Computed values

Compound; Symmetry; Method; Excess of the smallest direct bandgap over the fundamental bandgap at the DD-r2SCANH level [eV]
LiLaTa2O7; I-4m2, No. 119; DD-r2SCANH with spin-orbit coupling; 0.20
K2BrCl5; C2/m, No. 12; DD-r2SCANH with spin-orbit coupling; 0.10
HgZnCl4; P-42c, No. 112; DD-r2SCANH with spin-orbit coupling; 0.00
Pb2BeO3; R32, No. 155; DD-r2SCANH with spin-orbit coupling; 0.54
vacancy-ordered double perovskite potassium hexachlorotitanate; -; DD-r2SCANH; 0.01
Li2CN2; R-3m; DD-r2SCANH; 0.34
CsWAsO6; P3; DD-r2SCANH with spin-orbit coupling; 0.00
Li2BaGeO4; P3121, No. 152; DD-r2SCANH with spin-orbit coupling; 0.00
Ca2H2(CN2); P-3m1; DD-r2SCANH; 0.95
ZrOS (zirconium oxysulfide); P213, No. 198; DD-r2SCANH with spin-orbit coupling; 0.73
cubic cesium potassium antimonide; -; DD-r2SCANH with spin-orbit coupling; 0.00
ZrBr4 (zirconium tetrabromide); P2/c, No. 13; DD-r2SCANH with spin-orbit coupling; 0.06
Sc2(CN2)3 (scandium carbodiimide); R32, No. 155; DD-r2SCANH; 0.00
SrGeO3 (strontium germanate); P63/mmc, No. 194; DD-r2SCANH with spin-orbit coupling; 0.00
SrAlSiN3; Cc, No. 9; DD-r2SCANH with spin-orbit coupling; 0.10
BaCa(BO3)F (BCBF); P-62m, No. 189; DD-r2SCANH with spin-orbit coupling; 0.00
Be2Ga2O5; C2221, No. 20; DD-r2SCANH with spin-orbit coupling; 0.06
RbAuO2; Cmcm, No. 63; DD-r2SCANH with spin-orbit coupling; 0.54
RbGaO2; Pna21, No. 33; DD-r2SCANH with spin-orbit coupling; 0.00
Tl2Pb2Ge2O7; P-3m1, No. 164; DD-r2SCANH with spin-orbit coupling; 0.06
CsGaTe2; C2/c, No. 15; DD-r2SCANH with spin-orbit coupling; 0.35
CaCd2P2; P-3m1; DD-r2SCANH with spin-orbit coupling; 0.00
K2GeAs2; Ibam, No. 72; DD-r2SCANH with spin-orbit coupling; 0.09
CaLa2O3Te; C2/m; DD-r2SCANH with spin-orbit coupling; 0.23